First-principles data

1. hieratite (K2SiF6): r2SCAN+rVV10 net magnetic moment 0.00 μB/atom
2. Hf2Ni21Be6 in Fm-3m: r²SCAN (remark: the magnetic order is undecided) net magnetic moment 0.10 μB/atom
3. manganese chloride Mn2Cl3 in F-43m: r²SCAN net magnetic moment 0.00 μB/atom
4. europium germanide Eu3Ge5 in Cmcm: PBE net magnetic moment 0.00 μB/atom
5. chromium sulfide CrS in R3m: r²SCAN net magnetic moment 0.00 μB/atom
6. intermetallic WMn2FeCo4 in P4/mmm: r²SCAN net magnetic moment 1.97 μB/atom
7. calcium manganese cobalt hydride Ca2MnCoH8 in Amm2: PBEsol (remark: the magnetic order is undecided) net magnetic moment 0.00 μB/atom
8. Mn5GeO8 in Imm2: r²SCAN net magnetic moment 0.25 μB/atom
9. FeOHCl in Cmc2_1: r²SCAN net magnetic moment 0.00 μB/atom
10. rubidium indium hydride RbInH2 in Pnma: r²SCAN net magnetic moment 0.00 μB/atom
11. cadmium nickel oxide CdNi2O4 in I4_1/amd: r2SCAN+U net magnetic moment 0.29 μB/atom
12. La2NiFeO6 in R-3: r²SCAN net magnetic moment 0.10 μB/atom
13. iron nickel silicide Fe2NiSi2 in C2/m: r²SCAN net magnetic moment 0.00 μB/atom
14. Ba2Cu5O6Br2 in Imm2: r2SCAN+rVV10 (remark: the magnetic order is undecided) net magnetic moment 0.07 μB/atom
15. calcium platinum oxide CaPtO3 in R-3: r2SCAN+rVV10 net magnetic moment 0.00 μB/atom
16. Ca3SbN in Pm-3m: r2SCAN+rVV10 net magnetic moment 0.00 μB/atom
17. scandium cobalt aluminum silicide Sc2CoAl4Si2 in I4/mmm: r²SCAN net magnetic moment 0.00 μB/atom
18. intermetallic TcAl in P4/nmm: r²SCAN net magnetic moment 0.00 μB/atom
19. iron vanadium oxide FeVO3 in R3c: r2SCAN+rVV10 net magnetic moment 0.60 μB/atom; vs experiment: FeVO3 (phase not stated): saturation moment per atom 0.03 μB (4.2 K, at 11 kG, weak net moment, vibrating coil magnetometer)
20. U2MoO7(PO4) in I-4m2: r²SCAN (remark: the magnetic order is undecided) net magnetic moment 0.07 μB/atom
21. lutetium niobium oxide LuNbO4 in I4_1/amd: r²SCAN net magnetic moment 0.00 μB/atom
22. lutetium copper zinc telluride LuCuZn3Te5 in P3m1: r²SCAN net magnetic moment 0.00 μB/atom
23. Mn2O2(SeO4) in C2: r2SCAN+U+rVV10 net magnetic moment 0.00 μB/atom
24. La2HgO2Cl4 in P-4m2: r²SCAN net magnetic moment 0.00 μB/atom